w-indium mononitride, +3% shear, axes [1-100] and [0001]; PET-OMAD-S (machine-learned potential); lowest optical phonon at the zone centre (negative if imaginary): 79.96 cm⁻¹
B1 strontium monoxide, uniaxial strain ∥ [111]: -2.4%, transverse dimensions constant; DFT-r2SCAN; lowest optical phonon at the zone centre (negative if imaginary): 225.8 cm⁻¹; mean electronic relative permittivity: 3.530; long-wavelength refractive index (mean over directions): 1.879; birefringence (extraordinary less ordinary index): -0.008; vs experimental value: unstrained SrO (Fm-3m): electronic permittivity = 3.31 (square of refractive index, labelled sodium D line), refractive index = 1.87 (at 589.3 nm, 293 K)
Ti6C (P-31m); DFT-HSE06; lowest optical phonon at the zone centre (negative if imaginary): 153.6 cm⁻¹
cubic Sn6SiO8 (F-43m, #216), pressurized to 2.5 GPa; HISS; lowest optical phonon at the zone centre (negative if imaginary): -97.62 cm⁻¹
trigonal Zn2MgSrGe2 (P-3m1, #164), biaxial ε∥ = -0.8%, (0001) plane; DFT-r2SCAN; lowest optical phonon at the zone centre (negative if imaginary): 51.36 cm⁻¹
cubic Al2NiMo (Fm-3m, #225), biaxial ε∥ = +1%, (001) plane; HSE03; lowest optical phonon at the zone centre (negative if imaginary): 186.4 cm⁻¹
tetragonal silver gallium ditelluride (I-42d, #122), biaxial ε∥ = -1.5%, (110) plane; DFT-PBEsol; lowest optical phonon at the zone centre (negative if imaginary): 27.91 cm⁻¹
orthorhombic PtY2Ge (Amm2, #38); DFT-PBEsol; lowest optical phonon at the zone centre (negative if imaginary): 85.23 cm⁻¹